First-principles data

| Crystal | Symmetry | Theory | Formation energy [eV atom⁻¹] |
|---|---|---|---|
| Th3As4 | P4/nmm | HSE06 hybrid DFT | -1.4 |
| AlAs<sub>7</sub> | P2<sub>1</sub>3 | r²SCAN+rVV10 | 0.0 |